Calculated properties

We ran PET-MAD-S 1.6 (machine-learned potential) on MgLuPd<sub>4</sub>In<sub>2</sub> [R-3m] (-0.75% axial strain in the [0001] direction) and found that its elastic strain energy is 0.540 meV/atom and its σ (uniaxial, tension positive) is -1.275 GPa.